With RPBE, we obtain for boundary diffusion of Si along the Σ5 (001) TGB in face-centered cubic Al (remark: the same calculation in r2SCAN missed its lab check) a total activation energy for diffusion along [310] of 0.81 eV, a total activation energy for diffusion along [-130] of 0.71 eV, an activation energy in the easiest direction minus the bulk value of -0.40 eV and an Ea,gb(min) − Ea,bulk + ΔE_seg of -0.60 eV.
With r²SCAN, we obtain for Co diffusion along the Σ13 (31-40)[0001] symmetric tilt grain boundary in hcp Ru (remark: this method missed its lab check) a total activation energy for diffusion along [0001] of 2.74 eV, a total activation energy for diffusion along [5-720] of 3.12 eV, an activation energy in the easiest direction minus the bulk value of -2.07 eV and an Ea,gb(min) − Ea,bulk + ΔE_seg of -2.70 eV.
With PBEsol, we obtain for intergranular diffusion of Cl along the Σ9 (221)[1-10] symmetric tilt boundary in fcc Ir (remark: the same calculation in r2SCAN missed its lab check) a total activation energy for diffusion along [1-10] of 2.15 eV, a total activation energy for diffusion along [11-4] of 3.08 eV, an activation energy in the easiest direction minus the bulk value of -1.32 eV and an Ea,gb(min) − Ea,bulk + ΔE_seg of -3.11 eV.
Calculations on migration of In along a Σ3 [1-10](111) symmetric tilt grain boundary in fcc-Cu with PBEsol (remark: the same calculation in r2SCAN missed its lab check) yield a total activation energy for diffusion along [1-10] of 1.77 eV, a total activation energy for diffusion along [11-2] of 1.77 eV, an activation energy in the easiest direction minus the bulk value of -0.02 eV and an Ea,gb(min) − Ea,bulk + ΔE_seg of -0.02 eV.
Calculations on Ti diffusion along the Σ11 (113)[1-10] symmetric tilt grain boundary in bcc Mo with PBEsol (remark: the same calculation in r2SCAN missed its lab check) yield a total activation energy for diffusion along [1-10] of 2.62 eV, a total activation energy for diffusion along [33-2] of 2.86 eV, an activation energy in the easiest direction minus the bulk value of -1.76 eV and an Ea,gb(min) − Ea,bulk + ΔE_seg of -1.97 eV.
With RPBE, we obtain for migration of copper in the plane of the coincidence interface between Rh(111) and the N-terminated (111) face of TiN (matched at 16:13 surface cells, rotated by 13.9°, TiN strained by -0.4% and -0.4%) (remark: the same calculation in r2SCAN missed its lab check; an idealized interface) a total activation energy for diffusion along [-101] of 1.71 eV, a total activation energy for diffusion along [1-21] of 1.71 eV, an activation energy in the easiest direction minus the bulk value of -1.50 eV and an Ea,gb(min) − Ea,bulk + ΔE_seg of -1.96 eV.
Calculations on interphase-boundary diffusion of F along coincidence-matched Ru(0001)/Ti-terminated TiN(111) (matched at 16:13 surface cells, rotated by 13.9°, TiN strained by 0.3% and 0.3%) with r²SCAN (remark: this method missed its lab check; an idealized interface) yield a total activation energy for diffusion along [2-1-10] of 2.04 eV, a total activation energy for diffusion along [01-10] of 2.04 eV, an activation energy in the easiest direction minus the bulk value of 0.10 eV and an Ea,gb(min) − Ea,bulk + ΔE_seg of -3.48 eV.
With RPBE, we obtain for Pd diffusion along the Σ11 (113)[1-10] symmetric tilt grain boundary in fcc Rh (remark: the same calculation in r2SCAN missed its lab check) a total activation energy for diffusion along [1-10] of 2.24 eV, a total activation energy for diffusion along [33-2] of 3.08 eV, an activation energy in the easiest direction minus the bulk value of -1.07 eV and an Ea,gb(min) − Ea,bulk + ΔE_seg of -1.23 eV.